{"formula": "ZnInGaO4", "sg": "R3m", "case": "As on In's site, ordered model, neutral", "xc": "r²SCAN", "shortest As–O distance around As (×3) [Å]": 1.96, "stretching force constant between arsenic and each of its 3 nearest oxygen atoms [eV/Å²]": 3.4, "arsenic–oxygen separation for the 4th to 5th closest neighbouring oxygen atoms [Å]": 2.43, "radial spring constant between arsenic and the 4th to 5th closest oxygen atoms [eV/Å²]": -1.0, "d(As–O) for the 6th nearest O atom [Å]": 2.46, "k_stretch(As–O) for the 6th nearest O [eV/Å²]": -1.0}